{"compound": "single I atom on the Ru(0001) surface bearing 1.9 CH3C5H4 per nm²", "system": "1.59 nm² cell", "method": "rev-vdW-DF2", "remark": "this method missed its lab check on clean surfaces; the clean surface's cell may differ in width", "ΔE_ads relative to the clean surface (positive = weaker adsorption) [eV]": 0.03}
{"compound": "SiHCl3 on Mo3Si(110) with Si termination and an N precoverage of 11.8 per nm²", "system": "1.35 nm² cell", "method": "rev-vdW-DF2", "remark": "this method missed its lab check on clean surfaces; the surface itself rearranges; the layer rearranges into a lower form than its reference; may include a further rebuilding of the surface; it binds differently on the clean surface", "ΔE_ads relative to the clean surface (positive = weaker adsorption) [eV]": 0.01}
{"compound": "SiH2CH3 at Si-terminated MoSi2(112) (tetragonal polymorph) precovered by 1.8 C6H6 per nm²", "system": "1.65 nm² cell", "method": "r2SCAN+rVV10//rev-vdW-DF2", "remark": "the same calculation in rev-vdW-DF2 missed its lab check on clean surfaces; the clean surface's cell may differ in width", "ΔE_ads relative to the clean surface (positive = weaker adsorption) [eV]": 0.22}
{"compound": "Rh(MeCp)(chd) adsorbed on Rh(211) precovered with 7.9 O per nm²", "system": "1.78 nm² cell, chd: 1,3-cyclohexadiene", "method": "rev-vdW-DF2", "remark": "this method missed its lab check on clean surfaces; the layer rearranges into a higher form than its reference, and a lower one may exist; an adsorbate's ring lies on the surface, and has nearly left its metal; it binds differently on the clean surface", "ΔE_ads relative to the clean surface (positive = weaker adsorption) [eV]": 1.91}
{"compound": "SiHCl2 adsorbed on Ni/Si-terminated NiSi(111) precovered with 1.9 (EtCp) per nm²", "system": "1.54 nm² cell", "method": "r2SCAN+rVV10//rev-vdW-DF2", "remark": "the same calculation in rev-vdW-DF2 missed its lab check on clean surfaces; the clean surface's cell may differ in width", "ΔE_ads relative to the clean surface (positive = weaker adsorption) [eV]": -0.10}
{"compound": "(CH3)3CNH2 on EtCp-precovered Mo(110) (2.3 EtCp/nm²)", "system": "1.75 nm² cell", "method": "rev-vdW-DF2", "remark": "this method missed its lab check on clean surfaces; the clean surface's cell may differ in width", "ΔE_ads relative to the clean surface (positive = weaker adsorption) [eV]": 0.60}
{"compound": "IrF6 adsorbed on Si-terminated IrSi(011) (axes b < a < c) precovered with 7.6 CH3 per nm²", "system": "1.57 nm² cell", "method": "RPBE//rev-vdW-DF2", "remark": "the same calculation in rev-vdW-DF2 missed its lab check on clean surfaces; the layer rearranges into a higher form than its reference, and a lower one may exist; it may split as it lands", "ΔE_ads relative to the clean surface (positive = weaker adsorption) [eV]": 2.56}
{"compound": "Ir(CH2CHCHCH2)Cp adsorbed on Ir(111) precovered with 1.9 (Cp) per nm²", "system": "1.61 nm² cell", "method": "r2SCAN+rVV10//rev-vdW-DF2", "remark": "the same calculation in rev-vdW-DF2 missed its lab check on clean surfaces; the layer has a lower arrangement that the search missed; it binds differently on the clean surface", "ΔE_ads relative to the clean surface (positive = weaker adsorption) [eV]": 0.23}
{"compound": "Co(EtCp)2 adsorbed on Si-terminated CoSi2(111) precovered with 2.0 (EtCp) per nm²", "system": "1.49 nm² cell", "method": "r2SCAN+rVV10//rev-vdW-DF2", "remark": "the same calculation in rev-vdW-DF2 missed its lab check on clean surfaces; includes a transfer of charge that depends on the cell, and is probably overstated; the search may have missed a lower arrangement of the layer", "ΔE_ads relative to the clean surface (positive = weaker adsorption) [eV]": 0.95}
{"compound": "AlH(CH3) coadsorbed with a pre-existing acetylacetonate adlayer (2.4 acac per nm²) on an Al/Ni-terminated NiAl(110) slab", "system": "1.64 nm² cell, acac: acetylacetonate", "method": "RPBE//rev-vdW-DF2", "remark": "the same calculation in rev-vdW-DF2 missed its lab check on clean surfaces; the clean surface's cell may differ in width", "ΔE_ads relative to the clean surface (positive = weaker adsorption) [eV]": 0.04}
{"compound": "SiH3N(CH3)2 on Ru/Si-terminated RuSi(110) (CsCl type) with 12.3 O/nm² precoverage", "system": "0.97 nm² cell", "method": "rev-vdW-DF2", "remark": "this method missed its lab check on clean surfaces; the surface itself rearranges; the layer rearranges into a lower form than its reference; an adsorbed state may be short-lived; it may split as it lands; the search may have missed a lower arrangement of the layer; may include a further rebuilding of the surface; it binds differently on the clean surface", "ΔE_ads relative to the clean surface (positive = weaker adsorption) [eV]": 1.66}
{"compound": "Si2H6 adsorbed on Si-terminated TaSi2(10-12) precovered with 3.9 N(CH3)2 per nm²", "system": "1.53 nm² cell", "method": "RPBE//rev-vdW-DF2", "remark": "the same calculation in rev-vdW-DF2 missed its lab check on clean surfaces; an adsorbed state may be short-lived; an adsorbate has partly split; it may split as it lands; it binds differently on the clean surface", "ΔE_ads relative to the clean surface (positive = weaker adsorption) [eV]": 0.66}